DFT results

At the r2SCAN on HSE06 geometries level, a hydrogen interstitial complexed with boron replacing silicon in alpha-quartz SiO2 in P3221, No. 154 (charge +1, spin 1/2, about C1 symmetry, nucleus: O with 1 B at 1.48 Å and 1 Si at 1.71 Å, with the most spin) (remark: HSE06, which gave the structure, may spread the hole too far; in a test radical the isotropic part was over 25% off the all-electron value) shows an isotropic ¹⁷O HFCC of -64.2 MHz and a ¹⁷O anisotropic HFCC A_aniso (A∥ = A_iso + 2A_aniso) of -81.2 MHz.

According to HSE06 hybrid DFT, aluminum replacing hafnium in m-HfO2 (charge +1, spin 1, about C1 symmetry, nucleus: O with 3 Hf at 2.14 to 2.20 Å, 2.6 Å from the atom with the most spin) (remark: a lower, rearranged state exists) has an isotropic ¹⁷O HFCC of -25.2 MHz, a ¹⁷O anisotropic HFCC A_aniso (A∥ = A_iso + 2A_aniso) of -59.1 MHz, an oxygen-17 quadrupole coupling constant (QCC) of -12.5 MHz, a quadrupole asymmetry parameter of 0.04, a site spin magnetisation (Voronoi-cell integration) of 0.761 electrons and a l = 0 projected spin population in the atom's PAW sphere of 0.012 electrons.

At the r2SCAN on HSE06 geometries level, an aluminum-site vacancy in sapphire (Al2O3) (charge +1, spin 1, about C1 symmetry, nucleus: O with 1 O at 1.48 Å and 2 Al at 1.99 to 2.10 Å, 2.7 Å from the atom with the most spin) (remark: the state is in doubt; in a test radical the isotropic part was over 25% off the all-electron value) shows an isotropic ¹⁷O HFCC of -6.83 MHz and a ¹⁷O anisotropic HFCC A_aniso (A∥ = A_iso + 2A_aniso) of -5.67 MHz.

At the HSE06 hybrid DFT level, a native oxygen interstitial complexed with a native oxygen interstitial in ordered Hf0.5Zr0.5O2 in Pc, No. 7 (polar orthorhombic phase, Hf and Zr in alternate (001) planes, charge +1, spin 1/2, about C1 symmetry, nucleus: O with 2 Zr at 2.07 to 2.18 Å and 1 Hf at 2.08 Å, 2.64 Å from the atom with the most spin) (remark: this charge is never the stable one) shows an isotropic ¹⁷O HFCC of -5.21 MHz, a ¹⁷O anisotropic HFCC A_aniso (A∥ = A_iso + 2A_aniso) of -3.77 MHz, an oxygen-17 quadrupole coupling constant (QCC) of 2.28 MHz, a quadrupole asymmetry parameter of 0.21, a site spin magnetisation (Voronoi-cell integration) of 0.020 electrons and a l = 0 projected spin population in the atom's PAW sphere of 0.001 electrons.